compound	space group	system	theory	remark	isotropic ²⁹Si hyperfine coupling a [MHz]	axial ²⁹Si hyperfine coupling b (A∥ = a + 2b) [MHz]
4H-SiC	P6_3mc	B substitutional on C (B_C), 4H polytype, charge 0, spin 1/2, on the quasi-cubic site of C, about C1 symmetry, nucleus: Si with 3 C at 1.89 to 1.90 Å and 1 B at 1.92 Å, 1.92 Å from the atom with the most spin, mean of 2 alike	HSE	the isotropic part lacks core polarization	20.8	0.36
c-Si	-	Cr in an interstitial position (Cr_i), charge +1, spin 5/2, about Td symmetry, nucleus: Si with 4 Si at 2.35 to 2.36 Å, 4.53 Å from the atom with the most spin, mean of 12 alike	DD-PBE0 on HSE06 geometries	the isotropic part lacks core polarization	-2.64	-0.20
alpha-quartz SiO2	P3221	Au on Si's site, charge +1, spin 1, about C1 symmetry, nucleus: Si with 4 O at 1.60 to 1.67 Å, 3.2 Å from the atom with the most spin, mean of 2 alike	DD-PBE0 on HSE06 geometries	the isotropic part lacks core polarization	9.95	-0.24
beta-Si3N4	-	C substitutional on N complexed with O in an interstitial position (C_N–O_i), charge 0, spin 1/2, on the N site with 3 Si at a mean 1.74 Å, about Cs symmetry, nucleus: Si with 3 N at 1.72 to 1.73 Å and 1 C at 1.89 Å, 2.54 Å from the atom with the most spin, mean of 2 alike	r²SCAN on HSE06 geometries	the isotropic part lacks core polarization	-113	-10.1